DFT results

When a Si dangling bond (backed by two Si and one Ge) with added H near the interface of nitrided SiO2 on Si0.75Ge0.25(110) strained to Si (1.0 Å into the Si0.75Ge0.25 from interface 2) is calculated with HSE06 (remark: one site in one model; a lower structure may be missing; this method missed its lab check), the H binding energy (positive if bound) relative to interstitial H 9.5 Å into Si0.75Ge0.25, Fermi level at the Si0.75Ge0.25 VBM is 2.21 eV, the ΔEb (positive if bound) with respect to H_i 9.5 Å deep in the Si0.75Ge0.25, EF at midgap(Si0.75Ge0.25) is 2.66 eV and the H binding energy, interstitial reference 9.5 Å into the Si0.75Ge0.25 (positive = bound), n-type limit with EF at the Si0.75Ge0.25 CBM is 2.06 eV.